DFT results

## (0 1 0)-oriented ordered W$_{0.5}$Mo$_{0.5}$Si$_2$ surface (Cmmm), 15.7 Å thin film
GGA-PBEsol results
average distance from each atom to its closest neighbor: 2.563 Å
geometric slab thickness excluding atomic radii: 14.18 Å
shortest interatomic distance d$_{min}$: 2.512 Å

## galena (PbS) (Fm-3m), (001) surface, 5.9 Å film
r²SCAN results
computed E$_g$: 2.1 eV
experiment: bulk PbS (NaCl type, Fm-3m): band gap = 0.42 eV

## BAs (Fmm2), freestanding sheet, N = 4 layers
HSE results
E$_{vac}$ − E$_{VBM}$: 4.9 eV

## Ca$_3$PCl$_3$ perovskite, neutral P vacancy (V$_{P}$), 28-atom cell, μ$_i$ = μ$_i$(pure element)
GGA-PBE results
formation energy: 4.3 eV

## Ba$_4$BiSb (I4mm)
SevenNet-0 (machine-learned potential) results
elastic stiffness coefficient c$_{44}$: 8.69 GPa

## (0 0 1)-oriented TiN surface, 12.7 Å thin film
SCAN results
D(E) averaged from about 0.2 eV below to about 0.2 eV above E$_F$: 0.358 states/eV per atom

## (11-20)-oriented CaZn$_2$Sb$_2$ surface (P-3m1), 4.5 Å thin film
GGA-PBE results
E$_{vac}$ − E$_{VBM}$: 4.6 eV

## BaPtSi$_3$ (I4mm), neutral Ba vacancy (V$_{Ba}$), 25-atom cell, μ$_i$ = μ$_i$(pure element)
r²SCAN results
formation energy: 3.6 eV

## HfTiSi2 (P21/m), As substituting for Si (next to 4 Hf, 2 Si and 3 Ti), 1 in 16
GGA-PBE results
remark: doubtful: the average over energy may be far from the value at the Fermi level itself, and can even change the other way
D(E) averaged from about 0.4 eV below to about 0.4 eV above E$_F$: 0.378 states/eV per atom

## (0 0 1)-oriented LiBeAs surface (P4/nmm), 18.2 Å thin film
LDA results
E$_{vac}$ − E$_{VBM}$: 3.4 eV

## FeRu (P4/mmm)
PET-OMat-S (machine-learned potential) results
bulk elastic modulus: 118 GPa

## (0 1 0)-oriented TiTa surface (Cmmm), 13.9 Å thin film
vdW-DF-cx results
D(E) averaged from about 0.2 eV below to about 0.2 eV above E$_F$: 1.785 states/eV per atom

## ordered Al$_{0.75}$Ga$_{0.25}$P (P-43m)
GGA-PBE results
ε$_s$: 11

## Cd2SeTe (P2)
HSE06@PBE results
computed widest DOS gap near the Fermi level E$_F$: 1.240 eV
computed energy gap between occupied and unoccupied states: 1.240 eV

## t-ZrO$_2$, P atom occupying an O lattice site (P$_{O}$), 1 in every 16 substituted
HSE06@PBE results
computed widest DOS gap near the Fermi level E$_F$: 1.764 eV
computed energy gap between occupied and unoccupied states: 1.233 eV
total spin moment m$_s$ of the cell: 1 Bohr magnetons
largest local spin magnetic moment μ$_{spin}$: 0.219 Bohr magnetons
experiment: undoped ZrO2 (tetragonal, P42/nmc): band gap = 5.8 eV

## InBP$_2$ (R3m)
PET-MAD-S 1.6 (machine-learned potential) results
average volume per atom: 18 Å^3/atom